{"formula": "Na interstitial near the SiO2/Si3N4 interface", "case": "2.9 Å into the amorphous SiO2 from interface 2, bonded to 6 O at charge +1", "xc": "hybrid DFT (HSE06)", "remark": "one site in one model", "closest-neighbor bond length of the Na atom, to O, charge state +1 [Å]": 2.371}